PdRh3 (space group P-6m2); PBEsol; resistivity times mean free path, ρλ (in the basal plane): 4.699 10⁻¹⁶ Ω m²; resistivity times mean free path, ρλ (along c): 4.358 10⁻¹⁶ Ω m²
BiMoN₃ (bismuth molybdenum nitride) (space group Pmc2₁, no. 26); PET-OMat-S+D3(BJ) (machine-learned potential); shear modulus (Hill average): 39.96 GPa; Young's modulus (Hill average): 103.5 GPa; Poisson's ratio (Hill average): 0.296; longitudinal speed of sound in a polycrystal: 4.070 km/s; transverse speed of sound in a polycrystal: 2.192 km/s; elastic Debye temperature: 303.4 K
AlBr2I (space group P-1), at 2 GPa; r2SCAN+D3(BJ); calculated smallest direct gap: 3.821 eV
SnSi₃O₈ (space group P3, no. 143); rigid-ion Morse (force field); highest zone-centre vibration of the computed cell: 1082 cm⁻¹
intermetallic ScZrRuCo (space group P4mm, no. 99); HISS; density of states within about 0.4 eV of the Fermi level: 0.262 states/eV per atom
BaBiS₃ (barium bismuth sulfide) (space group Imma, no. 74); SevenNet-0 (machine-learned potential); volume: 29 Å³/atom
SiC (space group Imm2, no. 44), P = 10 GPa; HSE06; calculated smallest direct gap: 2.510 eV; vs experiment: SiC (3C, F-43m) at ambient pressure: smallest direct gap 6.0 eV (298 K)
Sr₂YFeO₆ (strontium yttrium iron oxide) (space group Fm-3m, no. 225); HSE06 (remark: not the ground state; doubtful: two programs disagree under PBEsol); calculated band gap: 2.3 eV